Calculated properties

## GaNiCo$_2$ (P4/mmm)
PBEsol+DMFT results
largest long-lived d-shell local moment in the paramagnetic state: 0.982 Bohr magnetons
largest unscreened (instantaneous) d-shell local moment: 1.635 Bohr magnetons
effective mass enhancement: 2.636

## Zn$_2$Cd$_3$Se$_3$Te$_2$ (Cm), uniaxially strained by -2.25% along [100]
r2SCAN meta-GGA results
remark: doubtful
orientationally averaged effective hole mass (harmonic average): 0.437 m0

## Bi$_3$CuAuCo (P$\bar{3}$m1), (11$\bar{2}$0) plane strained biaxially by -2.4%, remaining dimensions unchanged
DFT (PBEsol) results
density of electronic states g(E) within roughly 0.4 eV on either side of the Fermi level: 0.605 states/eV per atom
total energy per atom referenced to zero strain: 17.51 meV per atom
average in-plane stress (tensile positive): -5.669 GPa

## GaTa$_2$C MAX phase, at p = 8 GPa
rSCAN results
density of electronic states g(E) within roughly 0.2 eV on either side of the Fermi level: 0.336 states/eV per atom